Task: estimate the HSE06-D3(BJ)//r²SCAN+rVV10 result for the reaction MoO2Cl2 → MoO2Cl* + Cl* at a full inhibitor layer of 3-hexyne (bound by hexyne + H* → C6H11*; 2.8 per nm²), less one molecule per cell, on OH-covered wurtzite CoO(0001) (5.7 bridging OH/nm²) as a model for the native oxide on Co (1.40 nm² cell) (remark: not checked against measurements; a surface atom is drawn up, over an unknown barrier; the reference layer relaxed to a lower form).
Answer: energy change of reaction from isolated reactants to adsorbed products -2.43 eV

Q: What does rev-vdW-DF2//r²SCAN+rVV10 give for the reaction MoCl5 → MoCl4* + Cl* at a full inhibitor layer of benzoic acid (bound by PhCOOH → C7H5O2* + ½ H2; 2.0 per nm²), less one molecule per cell, on clean W(110) (1.48 nm² cell) (remark: not checked against measurements)?
A: The energy change of reaction from isolated reactants to adsorbed products is -6.41 eV.